DFT results

In3Sb3SeTe4S4 (Cm); PBE+D3(BJ); mixing energy relative to In3Sb3SeTe8 and In3Sb3SeS8 in the Cm structure: 16.69 meV atom⁻¹